First-principles data

Formula & Space group & Functional & Calculated band gap [eV] \\
\hline
CaZnSi$_{2}$ & Cmcm, orthorhombic & r2SCAN+rVV10 & 0.00 \\
scandium oxybromide (ScOBr) & Pmmn, orthorhombic & GW (G0W0@r2SCAN) & 6.31 \\